YPtGe [Pnma], r2SCAN structure, axes b < a < c / HSE06 hybrid DFT / average Fermi velocity 6.97 ×10⁵ m/s
α-aluminum oxide, point defect C_Al, charge +3, C1 but nearly C3 symmetry, local vibrational mode: the highest of 3 / PBEsol at r2SCAN's lattice (remark: its lab check passed, but had no case like this) / harmonic frequency 1387 1/cm
gas-phase dissociative electron attachment e⁻ + c-C4H7F → C4H6F⁻ (SMILES F[C]1CCC1) + H, parent molecule: fluorocyclobutane / r2SCAN-D4//ωB97X-D3(BJ) (remark: not checked against measurements) / thermochemical threshold Eth(0 K) 3.80 eV
gas-phase reaction TaCl5 → TaCl4 + Cl / a collision-limit estimate on ωB97M(2)//PBE0-D3(BJ) with Lindemann falloff (remark: not checked against measurements) / log10(k_max / s⁻¹) at 300 °C in 100 Pa N2, with k_max an upper bound on the rate constant -14.5
gas-phase dissociative electron attachment e⁻ + HfCl3(NHMe) → HfCl2(NHMe) + Cl⁻ / CCSD(T)//ωB97X-D3(BJ) (remark: not checked against measurements) / thermochemical threshold Eth(0 K) 1.75 eV
As DB (neighbors: 2 Ga, 1 Al) near the Al2O3/GaAs(001) interface (As-terminated GaAs), 1.0 Å into the GaAs from interface 2, the lower As-terminated (001) face of GaAs against Al2O3, total charge +1, reaction: As-H + H on an anion → bare As + H2 / HSE06 hybrid DFT (remark: one path at one site in one model; the bonds that change differ from those named; an end point may not be fully relaxed; more than one step, with one saddle converged; the path dips below its start; the reactants have a lower arrangement; not checked against measurements) / Ea,fwd 0.36 eV
reaction CF2Cl2(g) + e⁻ → CF2Cl(g) + Cl⁻(g) / ωB97M-V//ωB97X-D3(BJ) (remark: not checked against measurements) / thermochemical threshold Eth(0 K) -0.07 eV
pristine Ru(0001), ordered monolayer of the alkyne C6H10 (R-C≡CH → RCC* + ½ H2, R = butyl), packing density 4.54 molecules/nm², 2 per supercell / rev-vdW-DF2 (remark: this kind of calculation missed its lab check) / coating thickness t (highest atom of the surface before coating to highest atom of the monolayer, H ignored) 5.8 Å